Computed values

Calculations on RbK2Tl3Cl6 (C2/m, no. 12) with HSE06 yield a calculated least direct gap of 4.60 eV, a calculated band gap with spin-orbit coupling of 4.42 eV and a calculated least direct gap with spin-orbit coupling of 4.42 eV.
Calculations on BaCu4S3 (Pnma) with HSE06 yield a calculated least direct gap of 1.68 eV and a calculated band gap with spin-orbit coupling of 1.67 eV.
Calculations on BaFe(SO4)2 (P-1) with HSE06 yield a calculated least direct gap of 4.23 eV.
With HSE06, we obtain for K4CuSi2O7 (P-1, no. 2) a calculated least direct gap of 3.84 eV.
With HSE06, we obtain for Na2MnF4 (Pbam, no. 55) a calculated least direct gap of 4.98 eV.
Calculations on Na2SO4·8H2O (P-1) with HSE06 yield a calculated least direct gap of 7.22 eV and a calculated band gap with spin-orbit coupling of 7.22 eV.
Calculations on Ag2(NH3)4SO4 (P-42_1c, no. 114) with HSE06 yield a calculated least direct gap of 4.24 eV and a calculated band gap with spin-orbit coupling of 4.23 eV.
Calculations on KAuP2 (C2/c, no. 15) with HSE06 yield a calculated least direct gap of 1.55 eV, a calculated band gap with spin-orbit coupling of 0.90 eV and a calculated least direct gap with spin-orbit coupling of 1.58 eV.
With HSE06, we obtain for PrCrO4Cl (C2/m, no. 12) (remark: 4f levels left out) a calculated least direct gap of 3.10 eV.
Calculations on Rb2ReF7 (C2/c, no. 15) with HSE06 yield a calculated least direct gap of 3.66 eV.
With r2SCAN+U, we obtain for MnTiSb2O8 (Cmmm, no. 65) a calculated least direct gap of 0.98 eV and a calculated band gap with spin-orbit coupling of 0.86 eV.
With HSE06, we obtain for RbH5 (C2/m, no. 12) a calculated least direct gap of 3.62 eV and a calculated band gap with spin-orbit coupling of 3.27 eV.
Calculations on Ba3SrNb2O9 (P6_3/mmc, no. 194) with HSE06 yield a calculated least direct gap of 4.96 eV and a calculated band gap with spin-orbit coupling of 4.95 eV.
With HSE06, we obtain for BiAlOsO6 (P312, no. 149) a calculated least direct gap of 0.91 eV.
With HSE06, we obtain for C6H18N2O10Te2V2 (P2_1/c, no. 14) a calculated least direct gap of 4.38 eV and a calculated band gap with spin-orbit coupling of 4.30 eV.
With HSE06, we obtain for LiAg2UCl8 (P2/m, no. 10) a calculated least direct gap of 1.81 eV.
With HSE06, we obtain for NaBiPaS4 (Imma, no. 74) a calculated least direct gap of 2.19 eV.
Calculations on K2CaPaSe4 (P2/m) with r2SCAN+rVV10 yield a calculated least direct gap of 0.82 eV and a calculated band gap with spin-orbit coupling of 0.67 eV.
With HSE06, we obtain for SnTaF7 (P2_1/m, no. 11) a calculated least direct gap of 5.62 eV, a calculated band gap with spin-orbit coupling of 5.45 eV and a calculated least direct gap with spin-orbit coupling of 5.51 eV.
With HSE06, we obtain for CaPbMn2F8 (Cmmm, no. 65) a calculated least direct gap of 5.34 eV and a calculated band gap with spin-orbit coupling of 4.85 eV.
With r2SCAN+rVV10, we obtain for NaTlCl2 (R-3m, no. 166) a calculated least direct gap of 4.04 eV and a calculated band gap with spin-orbit coupling of 3.07 eV.
With HSE06, we obtain for Ba3AlF9 (Pnma, no. 62) a calculated least direct gap of 8.95 eV and a calculated band gap with spin-orbit coupling of 8.96 eV.
Calculations on Cs2CN2 (Immm, no. 71) with HSE06 yield a calculated least direct gap of 3.41 eV and a calculated band gap with spin-orbit coupling of 3.41 eV.
With HSE06, we obtain for Rb2CdNp3O12 (C2/c, no. 15) a calculated least direct gap of 2.94 eV.
With HSE06, we obtain for BaY3F11 (Pmma) a calculated least direct gap of 7.86 eV and a calculated band gap with spin-orbit coupling of 7.71 eV.
With HSE06, we obtain for C13H18N2O5 (P2_1, no. 4) a calculated least direct gap of 4.71 eV and a calculated band gap with spin-orbit coupling of 4.69 eV.
Calculations on Rb2CoO3 (Cmce, no. 64) with HSE06 yield a calculated least direct gap of 3.11 eV.
Calculations on CsYPuBr6 (P-31c) with HSE06 yield a calculated least direct gap of 1.70 eV.
With HSE06, we obtain for LiHf2N3 (Cmcm, no. 63) a calculated least direct gap of 1.54 eV, a calculated band gap with spin-orbit coupling of 1.52 eV and a calculated least direct gap with spin-orbit coupling of 1.52 eV.
Calculations on WSiO5 (C2/c) with GW (G0W0@r2SCAN) yield a calculated least direct gap of 4.28 eV, a quasiparticle weight at valence top of 0.73, a quasiparticle weight at conduction bottom of 0.78, a calculated band gap with spin-orbit coupling of 4.22 eV and a calculated least direct gap with spin-orbit coupling of 4.22 eV.
Calculations on RbTi2Cl7 (P2_1/m, no. 11) with HSE06 yield a calculated least direct gap of 2.77 eV.
Calculations on Ag2Sc2ZrS6 (P-31m, no. 162) with HSE06 yield a calculated least direct gap of 2.13 eV and a calculated band gap with spin-orbit coupling of 1.71 eV.